| compound | case | functional | remark | result |
|---|---|---|---|---|
| a-In–Ga–Zn–O with cation ratio In:Ga:Zn = 1:2:1 | O atom (bonded to 2 Ga and 1 Zn; 2.64 Å from the defect) at an O vacancy holding two H (charge 0; as two H on metals; the missing O was bonded to 2 In, 1 Ga and 1 Zn; nearest metals Zn at 2.1 Å, In at 2.2 Å, Ga at 2.3 Å, In at 2.4 Å and In at 3.3 Å) | r²SCAN | not checked against measurements; a learned potential made the glass; with the core hole its sign may differ | O 1s BE shift (initial state only) vs. mean O BE of the defect-free film -0.20 eV; initial-state O 1s core-level binding energy shift relative to the same atom in the defect-free structure -0.13 eV |
| gas-phase dissociative ionization e⁻ + SnH$_3$(hmds) → SnH$_3$⁺ + hmds + 2 e⁻ | hmds: bis(trimethylsilyl)amido | r2SCAN-D4//ωB97X-D3(BJ) | not checked against measurements | thermochemical reaction threshold ΔE(0 K) 10.85 eV |